Within ωB97M-V//PBE0-D3(BJ), the gas-phase reaction AlH2(tBu) → AlH + isobutane (remark: not checked against measurements) is found to have an activation enthalpy at 298 K (one step) of 240.2 kJ/mol, a Gibbs energy of activation at 298 K and 1 bar (one step) of 244 kJ/mol, a Gibbs energy of activation at 500 K and 1 bar (one step) of 246 kJ/mol and a Gibbs energy of activation at 700 K and 1 bar (one step) of 248 kJ/mol. Within ωB97M-V//ωB97X-D3(BJ), gaseous WCl5(OiPr) (name: pentachloro(isopropoxo)tungsten) is found to have a Cl 3p share of the orbital emptied by vertical ionization of 99 % and a root-mean-square radius of the orbital emptied by vertical ionization of 2.1 Å. Within hybrid DFT (HSE06), Cl adsorbed on free-standing single-layer 2H-WS$_{2}$ (remark: such values missed their lab check) is found to have a transition level above valence band (+1/0) of 0.22 eV, a transition level below conduction band (+1/0) of 2.14 eV, a transition level relative to the vacuum level (+1/0) of -5.89 eV, a transition level above valence band (0/-1) of 1.35 eV, a transition level below conduction band (0/-1) of 1.01 eV and a transition level relative to the vacuum level (0/-1) of -4.77 eV. the reaction TiHI3* + H* → TiI3* + H2* on Al-terminated Al3Ti(110) was studied in harmonic transition-state theory on rev-vdW-DF2 (remark: this method missed its lab check on barriers; the saddle is only one stage's, and another may be higher; DFT didn't follow the whole path), where its log10 of the forward rate constant in s⁻¹ (200 °C, per site at unit coverages) equals 4.7, its log10 of the forward rate constant in s⁻¹ (300 °C, per site at unit coverages) equals 6.4, its log10 of the forward rate constant in s⁻¹ (400 °C, per site at unit coverages) equals 7.7 and its log10 of the backward rate constant in s⁻¹ (300 °C, per site at unit coverages) equals 6.7.